First-principles data

At the r²SCAN level, orthorhombic Pb2MgNpO8 (space group Cmmm) shows an E_above_hull of 35 meV atom⁻¹, an atomisation energy per atom of 4.84 eV atom⁻¹, a density of 8.21 g/cm3 and a formation energy per atom including spin-orbit coupling of -1.950 eV atom⁻¹.

At the r2SCAN+U level, cubic Fr2RbFeF6 (space group Fm-3m) shows a Fe atomic magnetic moment μ(Fe) of 4.10 Bohr magnetons and a F atomic magnetic moment μ(F) of 0.09 Bohr magnetons.

At the r²SCAN level, tetragonal Sr2Mg3Zn4Al (space group P-4m2) shows a Mg–Zn nearest-neighbor distance of 2.69 Å, a Zn–Al nearest-neighbor distance of 2.69 Å and a Sr–Zn nearest-neighbor distance of 3.49 Å.

According to r²SCAN, tetragonal Sc4Mg3Pd (space group P4/mmm) (remark: metallic, and in good metals electrons carry most of the heat) has a bulk-to-shear modulus ratio of 2.13, a vl of 5.32 km/s, a shear-wave speed cs of 2.86 km/s, an average speed of sound of 3.19 km/s, a Debye temperature (ΘD) of 340 K and a glass limit of κ_lat of 0.79 W/mK.

According to HSE06, orthorhombic SnGeS2 (space group Pmm2) has a theoretical energy band gap of 0.00 eV.

At the r²SCAN level, PtRh5Te8 (space group F-43m) (remark: metallic, and in good metals electrons carry most of the heat) shows a bulk-to-shear modulus ratio of 4.53, a vl of 3.93 km/s, a shear-wave speed cs of 1.62 km/s, an average speed of sound of 1.84 km/s, a Debye temperature (ΘD) of 190 K and a glass limit of κ_lat of 0.48 W/mK.

At the r²SCAN level, cubic Ra2AmIrO6 (space group Fm-3m) shows a net magnetic moment μ of 0.40 Bohr magnetons per atom.

At the r²SCAN level, monoclinic LiAlB2O5 (space group C2/c) shows an elastic shear modulus of 25.5 GPa, a Young's modulus of 67.2 GPa, a ν of 0.32, a density of 2.23 g/cm3, a bulk modulus of 59.4 GPa and a universal anisotropy index A^U of 2.9. As measured, it has a density of 2.229 g/cm³ (X-ray density, powder XRD).

According to r²SCAN, Ba4Re6O19 (space group I23) has a barium 5p occupation number per atom of 5.9, an occupied Ba 5p band center relative to the Fermi level of -12.03 eV, a rhenium 5d occupation number per atom of 4.4, an occupied Re 5d band center relative to the Fermi level of -5.19 eV, an oxygen 2p occupation number per atom of 4.9 and an occupied O 2p band center relative to the Fermi level of -4.89 eV.

According to r²SCAN, orthorhombic La4AuSn8 (space group Pmm2) has a formation energy per atom of -0.71 eV atom⁻¹.

At the r²SCAN level, tetragonal Y5Ru4Cu (space group P4/mmm) shows a Drude plasma energy ħΩ_p of 4.92 eV, a root-mean-square Fermi velocity of 5.97 ×10⁵ m/s, a resistivity–mean free path product (ρλ) of 12.9 ×10⁻¹⁶ Ω m², a plasma frequency along the direction where it is lowest of 4.78 eV, a maximum plasma energy ħω_p of 5.20 eV and a ρλ product along the best axis of 12.6 ×10⁻¹⁶ Ω m².

According to r²SCAN, monoclinic Pt2Cu3Zn4 (space group C2/m) has a L* of 86, an a* value of 4, a b* value of 14 and a CIELAB chroma of 15.

According to r²SCAN, HfZrGa2 (space group I41md) has a Re(ε) at 633 nm of 0.31 and an imaginary part of the relative permittivity at 633 nm of 14.

According to r2SCAN+U+rVV10, MnTcBr6 (space group P-31m) has an electron eff. mass (ab plane) of 30 m0 and a me* along c of 2.2 m0.

According to r²SCAN, orthorhombic Y6SbP4 (space group Cmcm) has an elastic shear modulus of 47.6 GPa, a Young's modulus of 119 GPa, a ν of 0.25, a density of 4.72 g/cm3, a bulk modulus of 78.3 GPa and a universal anisotropy index A^U of 0.24.

At the r²SCAN level, hexagonal V2CSe (space group P6_3/mmc) shows a volume of 12.3 Å3/atom.

According to r²SCAN, Sr2Rh4InGe3 (space group P-4m2) has a single-crystal elastic constant C11 of 156 GPa, a single-crystal elastic constant C12 of 84.5 GPa, a single-crystal elastic constant C13 of 96.6 GPa, a single-crystal elastic constant C33 of 152 GPa, a single-crystal elastic constant C44 of 43.5 GPa and a single-crystal elastic constant C66 of 50.0 GPa.

At the r2SCAN+rVV10 level, monoclinic RbSrZnBr5 (space group C2/c) shows an electric field gradient (EFG) Vzz at rubidium nuclei of 4.03 ×10²¹ V/m², a Rb-site field-gradient asymmetry parameter of 0.64, a magnitude of e²qQ/h at the Rb site of 13.0 MHz, a position of the highest-frequency peak in the rubidium NQR spectrum of 6.93 MHz, an electric field gradient (EFG) Vzz at strontium nuclei of -6.27 ×10²¹ V/m² and a Sr-site field-gradient asymmetry parameter of 0.22.

According to HSE06, rhombohedral Au2BiSb3 (space group R-3) has a theoretical fundamental gap including spin–orbit effects of 0.00 eV.

According to r2SCAN+U, TiVO4 (space group P1) has a titanium 3d occupation number per atom of 1.9, a centre of gravity of the occupied Ti 3d states with respect to the top of the valence band of -4.66 eV, a vanadium 3d occupation number per atom of 2.9, a centre of gravity of the occupied V 3d states with respect to the top of the valence band of -3.72 eV, an oxygen 2p occupation number per atom of 4.9 and a centre of gravity of the occupied O 2p states with respect to the top of the valence band of -3.89 eV.

According to r2SCAN+U, trigonal Ba4FeRh2O9 (space group P321) has a bulk-to-shear modulus ratio of 2.18, a vl of 5.24 km/s, a shear-wave speed cs of 2.80 km/s, an average speed of sound of 3.13 km/s, a Debye temperature (ΘD) of 377 K and a glass limit of κ_lat of 0.99 W/mK.

According to r²SCAN, tetragonal Zr2RhPt3Si4 (space group P-4m2) has an average Bader charge of Zr of 1.75 e, an average Bader charge of Rh of -0.84 e, an average Bader charge of Pt of -2.10 e and an average Bader charge of Si of 0.91 e.

At the r²SCAN level, orthorhombic Ti4SiC2 (space group Cmcm) (remark: metallic, and in good metals electrons carry most of the heat) shows a bulk-to-shear modulus ratio of 1.54, a vl of 8.81 km/s, a shear-wave speed cs of 5.20 km/s, an average speed of sound of 5.76 km/s, a Debye temperature (ΘD) of 735 K and a glass limit of κ_lat of 2.0 W/mK.

At the r²SCAN level, hexagonal Mg7Ga (space group P-6m2) shows a Re(ε) at 633 nm of -35 and an imaginary part of the relative permittivity at 633 nm of 15.